When Ag₅V [P2/m] (pressure: 1.5 GPa) is calculated with DFT (r2SCAN), the net moment is 0.0 μB/atom. When GaCdPt₄Y₂ [P-3m1] is calculated with PET-OMat-S (machine-learned potential) (remark: without LO-TO splitting), the top optical phonon is 182 cm-1.